First-principles data

PET-OMat-S+D3(BJ) (machine-learned potential) run on Ba2UAg2S5 (space group C2/m) finished: average volume per atom = 25 Å^3/atom
GGA-PBEsol run on Nb2Pd (space group Fmmm) finished: density of states N(E) averaged over approximately EF ± 0.2 eV = 0.703 states/eV per atom, average vF = 4.972 10⁵ m/s, isotropic shear modulus μ (Hill approximation) = 68.52 GPa, E_VRH = 184.7 GPa, Poisson's ratio (Voigt–Reuss–Hill average) = 0.348, polycrystalline longitudinal sound velocity = 5.452 km/s
HLE17 run on C10H14O4Pt (space group P-1), (001) biaxial strain, ε = -2.4% finished: calculated bandgap energy = 2.7 eV
GGA-PBEsol run on Sr2CuP2O8 (space group C2/m) finished: largest local spin magnetic moment μ_spin = 0.603 Bohr magnetons, median of the optical transition energies = 10.06 eV